Task: estimate the DFT-r2SCAN result for ScNiCu2 [I4/mmm].
Answer: Re εr at 633 nm wavelength 6.1 and imaginary dielectric function ε2(633 nm) 25

Q: What does DFT-r2SCAN give for HfCu4Al8 [I4/mmm]?
A: The Re εr at 633 nm wavelength is -7.4 and the imaginary dielectric function ε2(633 nm) is 30.

Q: What does DFT-r2SCAN give for TbRhSn [P-62m]?
A: The Re εr at 633 nm wavelength is 10 and the imaginary dielectric function ε2(633 nm) is 18.

Q: What does DFT-r2SCAN give for purple gold (AuAl2)?
A: The Re εr at 633 nm wavelength is -5.5 and the imaginary dielectric function ε2(633 nm) is 2.1.

Q: What does DFT-r2SCAN give for PtAuZn2 [I4/mmm]?
A: The Re εr at 633 nm wavelength is -9.2 and the imaginary dielectric function ε2(633 nm) is 8.3.

Task: estimate the DFT-r2SCAN result for NbNiRhIn [F-43m].
Answer: Re εr at 633 nm wavelength 5.8 and imaginary dielectric function ε2(633 nm) 23

Q: What does DFT-r2SCAN give for BaSrCa2Rh [P4/mmm]?
A: The Re εr at 633 nm wavelength is -2.7 and the imaginary dielectric function ε2(633 nm) is 11.

Q: What does DFT-r2SCAN give for LaMgPt2Si2 [P-3m1]?
A: The Re εr at 633 nm wavelength is 0.90 and the imaginary dielectric function ε2(633 nm) is 10.

Task: estimate the DFT-r2SCAN result for BaPd6Ag6 [Immm].
Answer: Re εr at 633 nm wavelength -5.4 and imaginary dielectric function ε2(633 nm) 14

Task: estimate the DFT-r2SCAN result for Sr2Au3Al4Ge [P-4m2].
Answer: Re εr at 633 nm wavelength -7.1 and imaginary dielectric function ε2(633 nm) 14

Task: estimate the DFT-r2SCAN result for Y2MgInC [P4/mmm].
Answer: Re εr at 633 nm wavelength 3.5 and imaginary dielectric function ε2(633 nm) 13

Q: What does DFT-r2SCAN give for ZrRhIrAl [F-43m]?
A: The Re εr at 633 nm wavelength is 3.7 and the imaginary dielectric function ε2(633 nm) is 20.

Task: estimate the DFT-r2SCAN result for Ca2Pd3PtAl4 [P-4m2].
Answer: Re εr at 633 nm wavelength -13 and imaginary dielectric function ε2(633 nm) 9.1

Q: What does DFT-r2SCAN give for Pd5Au2Sn [I4/mmm]?
A: The Re εr at 633 nm wavelength is -11 and the imaginary dielectric function ε2(633 nm) is 20.

Q: What does r2SCAN+rVV10 give for KIrP [P4/nmm]?
A: The Re εr at 633 nm wavelength is 3.0 and the imaginary dielectric function ε2(633 nm) is 4.4.

Q: What does DFT-r2SCAN give for CaTi2Pd9 [P4/mmm]?
A: The Re εr at 633 nm wavelength is -4.8 and the imaginary dielectric function ε2(633 nm) is 38.